DFT results

Compound	Symmetry	Functional	Remark	Result
OsGa₁₅Bi₈P₈	C2	r2SCAN+rVV10	-	crystallographic density Dx 6.58 g/cc; decomposition energy ΔEd (compound minus competing phases) 173 meV per atom; E_coh per atom 3.33 eV atom⁻¹; electronic DOS g(EF) 0.18 per eV per atom
Ti₄N (001)	C2/m	the study of a molecule's splitting in DFT (r2SCAN, on a path from the gas that only a learned potential relaxed)	on (001)	r2SCAN H₂(g) dissociative chemisorption barrier 0 eV
CeZnGeO (101)	P4/nmm	r2SCAN meta-GGA	-	workfunction 4.32 eV
Zr₅Rh₃	P6₃/mcm	r2SCAN meta-GGA	-	atomic volume 19.2 Å³/atom